Simulation summary

Formula	Case	Theory	Remark	Result
methylated amorphous SiO2 (a model of SiOCH), with 2.8 Si-CH3 and 1.4 OH per nm²	reaction O-H* + Ru(EtCp)2 → O-Ru(EtCp)* + EtCpH (Ru(EtCp)2 = bis(ethylcyclopentadienyl)ruthenium) at a full inhibitor layer of pivalic acid (bound by tBuCOOH + OH* → C5H9O2* + H2O; 0.7 per nm²), 1.45 nm² cell	rev-vdW-DF2//r2SCAN+rVV10	not checked against measurements; one patch of a glass that a learned potential made; the slab may have a lower form	transition-state energy (relative to the separated reactants) 1.80 eV; activation barrier (from the adsorbed state) 2.49 eV; shift of the transition-state energy by the inhibitor (inhibited less uninhibited surface, each at its best site) 0.60 eV; reaction energy (from the separated reactants to the adsorbed products) 0.99 eV; reaction energy (from the separated reactants to the separated products) 2.37 eV
clean TiN(100)	reaction HfCl4 → HfCl4* (between the inhibitors) at a full inhibitor layer of butanal (bound by butanal → C4H7O* + ½ H2; 5.6 per nm²), less one molecule per cell,, 1.78 nm² cell	r2SCAN+rVV10	not checked against measurements; the top may be a constrained point on the way into the layer	transition-state energy (relative to the separated reactants) -0.32 eV; activation barrier (from the adsorbed state) 0.13 eV
amorphous HfO2 with 6.7 OH per nm²	reaction O-H* + Mo(C6H6)2 → O-Mo(C6H6)(C6H6·H)*, 1.19 nm² cell	HSE06-D3(BJ)//r2SCAN+rVV10	r2SCAN+rVV10 missed its lab check on barriers; a lower path may exist; a structure isn't fully relaxed; one patch of a glass that a learned potential made	transition-state energy (relative to the separated reactants) 0.57 eV
amorphous Al2O3 surface with an OH density of 7.2 nm⁻²	reaction [C4H7O2]* + MoCl5 → Cl* + [C4H7O2]MoCl4* at a full inhibitor layer of butanoic acid (bound by nPrCOOH + OH* → C4H7O2* + H2O; 4.5 per nm²), 1.11 nm² cell	rev-vdW-DF2//r2SCAN+rVV10	not checked against measurements; from a constrained structure, not a true saddle; one patch of a glass that a learned potential made; the constraint may raise the top; the slab has a lower form	transition-state energy (relative to the separated reactants) 0.37 eV; activation barrier (from the adsorbed state) 0.89 eV
bare Ru(0001)	reaction HfCp2Cl2 → Hf(C5H5)2Cl* + Cl* (HfCp2Cl2 = dichlorobis(cyclopentadienyl)hafnium) at a full inhibitor layer of acetic acid (bound by AcOH → C2H3O2* + ½ H2; 7.6 per nm²), 1.57 nm² cell	rev-vdW-DF2//r2SCAN+rVV10	not checked against measurements; a surface atom is drawn up, over an unknown barrier; an inhibitor lifts off the surface, over an unknown barrier; from a constrained structure, not a true saddle; includes a rearrangement of the surface; the inhibitors move aside, over an unknown barrier	transition-state energy (relative to the separated reactants) 3.79 eV; activation barrier (from the adsorbed state) 4.18 eV; shift of the transition-state energy by the inhibitor (inhibited less uninhibited surface, each at its best site) 5.51 eV
bare W(110) slab	reaction Mo(NtBu)2(NMe2)2 → Mo(NtBu)(NMe2)2* + NtBu* (Mo(NtBu)2(NMe2)2 = bis(tert-butylimido)bis(dimethylamido)molybdenum) at a full inhibitor layer of pyridine (bound by pyridine → C5H4N* + ½ H2; 4.7 per nm²), less one molecule per cell,, 1.48 nm² cell	optB88-vdW//r2SCAN+rVV10	not checked against measurements; from a constrained structure, not a true saddle; the inhibitors move aside, over an unknown barrier	transition-state energy (relative to the separated reactants) 4.13 eV; activation barrier (from the adsorbed state) 5.37 eV; shift of the transition-state energy by the inhibitor (inhibited less uninhibited surface, each at its best site) 8.63 eV
bare Cu(111) slab	reaction Hf(OtBu)4 → Hf(OtBu)3* + OtBu* (Hf(OtBu)4 = tetrakis(tert-butoxo)hafnium) at a full inhibitor layer of butylphosphonic acid (bound by BuPO3H2 → PC4H10O3* + ½ H2; 5.4 per nm²), less one molecule per cell,, 1.48 nm² cell	rev-vdW-DF2//r2SCAN+rVV10	not checked against measurements; a surface atom is drawn up, over an unknown barrier; from a constrained structure, not a true saddle; the inhibitors move aside, over an unknown barrier; the reference layer relaxed to a lower form	transition-state energy (relative to the separated reactants) 2.99 eV; activation barrier (from the adsorbed state) 3.65 eV; shift of the transition-state energy by the inhibitor (inhibited less uninhibited surface, each at its best site) 3.34 eV
amorphous Si3N4 with surface densities of 4.3 NH2 and 4.3 NH per nm²	reaction N-H* + HfCl4 → N-HfCl3* + HCl at a full inhibitor layer of 1,2-ethanedithiol (bound by ethanedithiol + NH2* → C2H5S2* + NH3; 3.4 per nm²), 1.16 nm² cell	rev-vdW-DF2//r2SCAN+rVV10	not checked against measurements; from a constrained structure, not a true saddle; its edge-sharing tetrahedra may be unusually reactive; one patch of a glass that a learned potential made; the reference layer relaxed to a lower form; the slab has a lower form	transition-state energy (relative to the separated reactants) 0.87 eV; activation barrier (from the adsorbed state) 1.95 eV; shift of the transition-state energy by the inhibitor (inhibited less uninhibited surface, each at its best site) 1.94 eV